First-principles data

| Formula | Symmetry | Theory | Electronic mean free path ℓ at T = 300 K calculated with r²SCAN [nm] |
|---|---|---|---|
| TmLu₃Al₈ | R3m, No. 160 | phonons alone in r²SCAN, at 300 K | 7.5 |
| ReRh | Pmma, No. 51 | phonons alone in r²SCAN, at 300 K | 12.5 |
| YRu₂Si₂ | I4/mmm, No. 139 | phonons alone in r²SCAN, at 300 K | 9.1 |